Calculated properties

tetragonal ScMo2Si2 (P4/mbm), on the lattice of ScNb2Si2
functional: LDA
density of electronic states g(E) within roughly 0.2 eV on either side of the Fermi level: 0.700 states/eV per atom

tetragonal YRh2Sn (I4/mmm)
functional: vdW-DF2
density of electronic states g(E) within roughly 0.2 eV on either side of the Fermi level: 0.536 states/eV per atom
average v_F: 4.375 10⁵ m/s

tetragonal InRh2NiC (P4/mmm), on the lattice of MgRh2NiC
functional: GGA-PBEsol
density of electronic states g(E) within roughly 0.2 eV on either side of the Fermi level: 0.700 states/eV per atom
maximum site-projected spin moment: 0.000 Bohr magnetons

tetragonal RePd8 (I4/mmm)
functional: GGA-PBEsol
density of electronic states g(E) within roughly 0.2 eV on either side of the Fermi level: 1.025 states/eV per atom
G_Hill: 81.96 GPa
Hill-averaged Young's modulus: 219.2 GPa
second-order elastic constant C11: 344.8 GPa
second-order elastic constant C12: 133.3 GPa
second-order elastic constant C13: 190.7 GPa

TlGeP (P3m1)
functional: HSE06
density of electronic states g(E) within roughly 0.2 eV on either side of the Fermi level: 0.011 states/eV per atom
G_Hill: 36.27 GPa
Hill-averaged Young's modulus: 90.35 GPa
second-order elastic constant C11: 110.1 GPa
second-order elastic constant C12: 33.23 GPa
second-order elastic constant C13: 28.34 GPa

PdAuZn (Cm)
functional: LDA
density of electronic states g(E) within roughly 0.2 eV on either side of the Fermi level: 0.225 states/eV per atom

Zn2Cu (P4/nmm), on the lattice of Ag2Cu
functional: HSE06
density of electronic states g(E) within roughly 0.2 eV on either side of the Fermi level: 0.240 states/eV per atom

Y6SnGeC2 (Fm-3m)
functional: GAM
density of electronic states g(E) within roughly 0.2 eV on either side of the Fermi level: 0.468 states/eV per atom

hexagonal CaZnSn (P6_3/mmc)
functional: LDA
density of electronic states g(E) within roughly 0.2 eV on either side of the Fermi level: 0.215 states/eV per atom

Sn2Ge3C (Cm)
functional: GGA-PBEsol
density of electronic states g(E) within roughly 0.2 eV on either side of the Fermi level: 0.076 states/eV per atom
G_Hill: 46.27 GPa
Hill-averaged Young's modulus: 115.0 GPa
Poisson's ratio from the Hill-averaged bulk and shear moduli: 0.243
H_V (empirical estimate): 6.986 GPa
isotropic aggregate V_P: 4.804 km/s

trigonal VTaCSe2 (P3m1), +1.5% biaxial strain in the (11-20) plane
functional: vdW-DF-C09
density of electronic states g(E) within roughly 0.2 eV on either side of the Fermi level: 0.233 states/eV per atom
energy relative to the unstrained structure: 3.726 meV atom⁻¹
average of the two in-plane principal stresses (tension taken as positive): 2.488 GPa

hexagonal Sc2Se (P6_3mc)
functional: LDA
density of electronic states g(E) within roughly 0.2 eV on either side of the Fermi level: 0.958 states/eV per atom

monoclinic SrRu2S4O2 (C2), -1% biaxial strain in the (001) plane
functional: HSE06
density of electronic states g(E) within roughly 0.2 eV on either side of the Fermi level: 0.151 states/eV per atom

rhombohedral LaAuGa2 (R-3m), +1.5% biaxial strain in the (0001) plane
functional: HSE06
density of electronic states g(E) within roughly 0.2 eV on either side of the Fermi level: 0.380 states/eV per atom
average v_F: 6.751 10⁵ m/s
energy relative to the unstrained structure: 5.916 meV atom⁻¹
average of the two in-plane principal stresses (tension taken as positive): 2.587 GPa

RuPtCuAl (F-43m)
functional: LDA
density of electronic states g(E) within roughly 0.2 eV on either side of the Fermi level: 0.929 states/eV per atom
average v_F: 3.340 10⁵ m/s

cubic InGa2 (Fd-3m), on the lattice of MgGa2
functional: MN12-SX
density of electronic states g(E) within roughly 0.2 eV on either side of the Fermi level: 0.339 states/eV per atom

orthorhombic HfGe3Zr4N2 (Fmmm)
functional: LDA
density of electronic states g(E) within roughly 0.2 eV on either side of the Fermi level: 0.681 states/eV per atom

FePd (I41/amd)
functional: LAK
density of electronic states g(E) within roughly 0.2 eV on either side of the Fermi level: 0.843 states/eV per atom
average v_F: 3.164 10⁵ m/s
spin polarisation in the vicinity of the Fermi level: -73.73 %
maximum site-projected spin moment: 3.296 Bohr magnetons
measured: FePd (CuAuI type, P4/mmm): ordered moment = 2.85 μB (for Fe)

orthorhombic La2InGa3Al4 (Amm2), +1.6% uniaxial strain along [001]
functional: HSE06
density of electronic states g(E) within roughly 0.2 eV on either side of the Fermi level: 0.433 states/eV per atom
energy relative to the unstrained structure: 1.204 meV atom⁻¹
uniaxial normal stress (compression negative): 1.064 GPa

hexagonal copper(I) antimonide (P6_3/mmc)
functional: MS1
density of electronic states g(E) within roughly 0.2 eV on either side of the Fermi level: 0.252 states/eV per atom

NiAs-type aluminum monophosphide (P6_3/mmc), at 8 GPa
functional: r²SCAN
density of electronic states g(E) within roughly 0.2 eV on either side of the Fermi level: 0.112 states/eV per atom

tetragonal Ni5PdCu2 (I4/mmm)
functional: LDA
density of electronic states g(E) within roughly 0.2 eV on either side of the Fermi level: 1.309 states/eV per atom
spin polarisation in the vicinity of the Fermi level: -45.34 %
maximum site-projected spin moment: 0.535 Bohr magnetons

orthorhombic W3V (Cmmm)
functional: LDA
density of electronic states g(E) within roughly 0.2 eV on either side of the Fermi level: 0.491 states/eV per atom
average v_F: 6.255 10⁵ m/s

orthorhombic Hf3TiCN3 (Amm2)
functional: HISS+SOC
density of electronic states g(E) within roughly 0.2 eV on either side of the Fermi level: 0.252 states/eV per atom

1T-PdS2 (P-3m1), on the lattice of PdSe2
functional: BEEF-vdW
density of electronic states g(E) within roughly 0.2 eV on either side of the Fermi level: 0.286 states/eV per atom
average v_F: 2.819 10⁵ m/s

TaRh (Pmma), on the lattice of MoRh
functional: PBEsol+SOC
density of electronic states g(E) within roughly 0.2 eV on either side of the Fermi level: 0.869 states/eV per atom
average v_F: 4.297 10⁵ m/s

monoclinic LaGaZn (C2/m), on the lattice of LaGaAl
functional: vdW-DF-cx
density of electronic states g(E) within roughly 0.2 eV on either side of the Fermi level: 0.700 states/eV per atom

CdAg6Al (P-6m2)
functional: r²SCAN+D3(BJ)
density of electronic states g(E) within roughly 0.2 eV on either side of the Fermi level: 0.321 states/eV per atom

Pt3InC (Pm-3m)
functional: HSE06
density of electronic states g(E) within roughly 0.2 eV on either side of the Fermi level: 0.342 states/eV per atom

trigonal ZrHfNbN3 (P3m1), -1.5% biaxial strain in the (0001) plane
functional: r²SCAN+SOC
density of electronic states g(E) within roughly 0.2 eV on either side of the Fermi level: 0.333 states/eV per atom
energy relative to the unstrained structure: 7.642 meV atom⁻¹
average of the two in-plane principal stresses (tension taken as positive): -7.158 GPa

trigonal LuZr3In2 (P-3m1), on the lattice of HfZr3In2
functional: GGA-PBEsol
density of electronic states g(E) within roughly 0.2 eV on either side of the Fermi level: 0.940 states/eV per atom

RuCoAl (Cmcm), +0.8% biaxial strain in the (001) plane
functional: r²SCAN+rVV10
density of electronic states g(E) within roughly 0.2 eV on either side of the Fermi level: 0.607 states/eV per atom
spin polarisation in the vicinity of the Fermi level: -42.71 %
maximum site-projected spin moment: 2.112 Bohr magnetons
energy relative to the unstrained structure: 1.811 meV atom⁻¹
average of the two in-plane principal stresses (tension taken as positive): 2.960 GPa